Computed values

Task: estimate the a mean-field microkinetic model on r²SCAN+rVV10//rev-vdW-DF2 (worse than guessing on published processes) result for rhodium deposition on rhodium (111) via thermal ALD half-cycles of Rh(acac)(1,5-cod) and O3 (doses: 10 Pa for 2 s then 100 Pa for 10 s, with 5 s purges, acac: acetylacetonate, cod: 1,5-cyclooctadiene) (remark: this model missed its lab check; depends on steps whose barriers are unknown; the model has no sink for the precursor's carbon, so any that stays limits growth; the slab's lower magnetic state isn't used; self-limited growth).
Answer: net growth per cycle of rhodium at a deposition temperature of 200 °C 1.9 atoms/nm², net growth per cycle of rhodium at a deposition temperature of 300 °C 1.8 atoms/nm² and net growth per cycle of rhodium at a deposition temperature of 400 °C 1.8 atoms/nm²